Calculated properties

| formula | system | functional | remark | binding energy (positive if bound) relative to interstitial F 5.2 Å into the amorphous Al2O3 (Fermi level at the VBM of β-Ga2O3) [eV] | binding energy (positive if bound) relative to interstitial F 5.2 Å into the amorphous Al2O3 (Fermi level at mid-gap of β-Ga2O3) [eV] | binding energy (positive if bound) relative to interstitial F 5.2 Å into the amorphous Al2O3 (Fermi level at the CBM of β-Ga2O3) [eV] |
|---|---|---|---|---|---|---|
| oxygen-vacancy–fluorine complex near the interface of a-Al2O3-capped β-Ga2O3(-201) | at a depth of 1.0 Å in amorphous Al2O3 from interface 2 | r2SCAN | one site in one model; a lower structure may be missing; not checked against measurements | 2.87 | 2.87 | 2.87 |